Computed values

formula, space group, case, method, calculated band gap [eV]
ordered K0.5Rb0.5AuO2, No. 38, -3% equibiaxial strain in (001), GGA-PBEsol, 1.44
Ba3Ti2ZrO9, No. 65, -, RPBE, 1.94
Pb3SSe2, C2/m, +2.4% biaxial strain in the (001) plane, HSEsol, 0.54
Mg10TlAl, No. 5, -, r²SCAN, 0.00